Simulation summary

r2SCAN+rVV10 shifted to the HSE06 gap gives Ba4SnP4 [P42/nmc] a refractive index at 589 nm (across c) of 3.21 and a refractive index at 589 nm (along c) of 3.22.